Calculated properties

## Cd3GeO4 (space group Cm)
r2SCAN+rVV10 results
V/N: 13.6 Å3/atom